Computed values

Q: What does r2SCAN+U give for Ba2FeOsO6 (R-3m)?
A: The mn* parallel to the (001) plane is 2.3 m0 and the electron effective mass along c is 15 m0.